crystal; space group; method; bulk modulus [GPa]; experiment
K2LiCoH6; R-3m; r2SCAN+rVV10; 31; -
trigonal Nb5Sc4C4N5; P-3m1; DFT-PBEsol; 270; -
rutile nickelous fluoride; -; r2SCAN+U; 125; bulk modulus = 119.75 GPa (298 K, isothermal)
orthorhombic Al2Si2O7; Fdd2; DFT-r2SCAN; 168; -
tetragonal InSc2Ge2; P4/mbm; DFT-r2SCAN; 80; -
orthorhombic CuYO3; Cmme; r2SCAN+U; 140; -
rhombohedral Ti7N6; R-3; DFT-r2SCAN; 255; -
rhombohedral CoNa9Ge6O18; R3c; r2SCAN+rVV10; 90; -
monoclinic ScY2Rb3Se3S3; C2/m; DFT-r2SCAN; 44; -
LiNbRhTl; F-43m; DFT-r2SCAN; 147; -
La2Zn6Ge3; P-62m; DFT-r2SCAN; 82; -
MgZnB24C4; Imm2; DFT-r2SCAN; 237; -
Bi3Mg6InAl2Te6; P31m; r2SCAN+rVV10; 40; -
tetragonal V3Ni2AgCa2O12; I41/acd; r2SCAN+U; 116; -
SnGeSe2; R3m; r2SCAN+rVV10; 31; -
rhombohedral Sn7Sb2Te2; R-3m; DFT-PBEsol; 47; -